According to MACE-MPA-0 (machine-learned potential), Ta2CSn in #166 has a c44 of 65.07 GPa, a Hill-averaged Poisson ratio of 0.308, an isotropic aggregate V_P of 4.804 km/s, an isotropic aggregate V_S of 2.530 km/s and a θ_D from elastic constants of 332.5 K.